Calculated properties

Within r2SCAN+U, CuPdPt2O7 [Cmmm] is found to have a magnetic moment per atom of 0.0 μ_B/atom. BIT [I-43d] was studied in GGA-PBEsol, where its magnetic moment per atom equals 0.0 μ_B/atom.